DFT results

Formula, Symmetry, System, Method, Remark, Result
alpha-Al₂O₃, R3̄c, "(V_{O}–Ga_{Al}) defect complex, total magnetization (μB): 0 for q = +2, 1 for q = +1, metastable minimum for q = +1", DD-r2SCAN, one charge is never the lowest (negative U), ΔQ (+2/+1) 1.95 amu^½ Å; largest atomic displacement between the +2 and +1 charge states 0.17 angstrom
amorphous In-Ga-Zn oxide (In:Ga:Zn = 1:3:6), -, "H atom (neighbours Ga at 1.59 Å (which has 3 O), Ga at 2.09 Å (3 O); nearest O at 2.56 and 2.56 Å) at an O vacancy holding one H (charge 0; as H on metal; the missing O was bonded to 2 Ga and 2 Zn; nearest metals Ga at 1.8 Å, Ga at 2.1 Å, Zn at 2.5 Å, Zn at 2.9 Å and Zn at 2.9 Å)", LAK on r2SCAN geometries, not checked against measurements; a learned potential made the glass; this form is never the stable one in HSE06, ¹H isotropic hyperfine coupling constant 22.5 MHz; principal hyperfine parameter Aii of ¹H (smallest in magnitude) 17.4 MHz; A_mid(¹H) (hyperfine principal value of intermediate magnitude) 18.2 MHz; strongest principal hyperfine coupling to the hydrogen-1 nucleus 32.0 MHz
Si–O bond cleavage in Si(OSiH₃)₂(OH)-OH (a cluster model of SiO₂) by H₂PO₄⁻ in aqueous solution, -, "3 additional explicit water molecules, 1 M etchant, associative mechanism", PBE0-D3(BJ)/SMD//B3LYP-D4, this method missed its lab check; the change with temperature is unreliable, lg(k/s⁻¹) per bond from Eyring theory at 80 °C and c(etchant) = 1 mol/L 4.4; lg(k/s⁻¹) per bond from Eyring theory at 160 °C and c(etchant) = 1 mol/L 4.0
the reaction CH3OH* → CH3* + OH* on Ru(10-15) precovered with 1.8 (EtCp) per nm², -, 1.69 nm² cell, harmonic transition-state theory on rev-vdW-DF2, "this method missed its lab check on clean surfaces' barriers; any barrier to entering the layer is left out; only an estimate, as no saddle converged", decadic logarithm of the reactive sticking coefficient at 300 °C in the absence of blocking by the layer -1.2
zinc-blende GaAs, F4̄3m, "Taᵢ center, total magnetization (μB): 3 for q = +2, 2 for q = +1", DD-r2SCAN, such values missed their lab check, emission FWHM at 0 K for electron capture in charge state +2 0.12 eV; FWHM at 0 K of the luminescence from hole capture by a centre of charge +1 0.13 eV
Nb–O bond cleavage in NbO(OH)₂-ONbO(OH)₂ (a cluster model of Nb₂O₅) by HF together with H₃O⁺ in aqueous solution, -, "+3 explicit H2O, 1 M etchant in already associated form, alternative to the lowest route found, entering ligand binds the metal first", ωB97M-V/C-PCM//B3LYP-D4, "this method missed its lab check; rough, as a constrained structure stands in for a saddle; a structure keeps a stray imaginary mode; the metal has fewer neighbors than in many solids, so may react far more easily than its film; the metal may hold too few waters; ωB97M-V's barriers on metals are below measured ones; forms with a further bridge, which can be much lower, were left out", "overall free-energy barrier ΔG‡ (25 °C, largest climb from the reactants or any earlier minimum) 55.0 kJ/mol"
gaseous Sc(NEtMe)2(OH), -, name: bis(ethylmethylamido)(hydroxo)scandium, ωB97M-V//ωB97X-D3(BJ), not checked against measurements, vertical IP 7.60 eV; adiabatic ionization energy (AIE) including structural rearrangement of the cation 6.82 eV; AEA 0.16 eV; E(neutral) − E(anion) at the anion's equilibrium geometry 0.49 eV
dissociation of adsorbed AlHF₂ into adsorbed AlHF and F on Pt(111), -, -, RPBE//rev-vdW-DF2, no saddle was found on the path, "activation energy along the proposed path, from the adsorbed reactant 1.21 eV; top of the proposed energy profile, with the gas-phase reactant as the zero of energy 0.96 eV"